Compound & Symmetry & Method & Result \\
\hline
ordered Ga$_{0.2}$Al$_{0.8}$ & R-3m & r2SCAN, for its lowest face & specific surface energy 0.68 J/m²; electron work function 4.19 eV \\
In3Se4 & R-3m & r2SCAN+rVV10, for its lowest face & specific surface energy 0.14 J/m²; electron work function 5.17 eV \\
Se8S & P1 & r2SCAN, for its lowest face & specific surface energy 0.06 J/m² \\
Ag1 Al1 Cu1 Se4 Zn1 & I-4 & r2SCAN+rVV10, for its lowest face & specific surface energy 0.54 J/m²; electron work function 5.66 eV \\
Mg3Zr4N7 & I4/mmm & r2SCAN+rVV10, for its lowest face & specific surface energy 1.28 J/m²; electron work function 2.62 eV \\
Ge1 Mg4 Ni1 & P4/nbm & r2SCAN, for its lowest face & specific surface energy 0.90 J/m²; electron work function 3.51 eV \\